When rhodium-site platinum (Pt(Rh)) (site 2 of 4) in Ca3Rh8In (R3m) (on 1 of 32 sublattice sites) is calculated with optB88-vdW (remark: doubtful: it includes the strain energy of another functional's geometry), the ΔE_sub is -0.9 eV.
We ran r²SCAN+SOC on aluminum-site indium (In(Al)) (next to 4 N) in Al5N4As (Cm) (on 1 of 15 sublattice sites) (remark: doubtful: it includes the strain energy of another functional's geometry) and found that its ΔE_sub is 2.9 eV.